Compound; Case; Functional; Remark; Adsorption energy, negative when adsorption is favourable [eV]
AlMe2(OiPr) adsorbed on amorphous HfO2 with 6.7 OH per nm²; coverage 0.84 per nm², intact; rev-vdW-DF2//r²SCAN+rVV10; "not checked against measurements; one small patch, and a learned potential made the glass; counts from the monomer, though the vapour can be largely dimers"; -2.25